Computed values

We ran r2SCAN+rVV10 on AlMe2Cl adsorbed on bare Si(100), with buckled dimers (p(2×2)) (coverage 0.85 per nm², reacted: split into AlCH3Cl (on Si) and CH3 (on Si), 1 Al-C bond opened) (remark: this method missed its lab check; counts from the monomer, though the vapour can be largely dimers; other products may be lower) and found that its reactive adsorption energy from the gas (negative if exothermic) is -2.81 eV.
We ran scalar-relativistic r2SCAN on the phosphorus–rubidium neutral-atom pair in isolation (most stable electronic state found within the spin-unrestricted approach) and found that its net number of unpaired spins (0.2 Å apart) is 2, its net number of unpaired spins (0.25 Å apart) is 2, its net number of unpaired spins (0.3 Å apart) is 2, its net number of unpaired spins (0.35 Å apart) is 2, its net number of unpaired spins (0.4 Å apart) is 2 and its net number of unpaired spins (0.45 Å apart) is 2.
We ran DD-PBE0 on HSE06 geometries on interstitial F next to interstitial H in InGaZnO4 [P2/m] (Ga and Zn ordered in rows, charge +1, spin 1/2, about C1 symmetry, nucleus: Ga with 4 O at 1.81 to 1.86 Å, 2.6 Å from the atom with the most spin) (remark: a lower, rearranged state exists) and found that its quadrupole coupling eQVzz/h of ⁶⁹Ga is 16.9 MHz and its net spin on the atom (in its Voronoi cell) is -0.008 electrons.
When the gas-phase dissociative ionization e⁻ + AlHEt2 → AlHEt + C2H5⁺ + 2 e⁻ is calculated with B2GP-PLYP-D3(BJ)//ωB97X-D3(BJ) (remark: not checked against measurements), the thermochemical threshold energy at 0 K is 11.26 eV.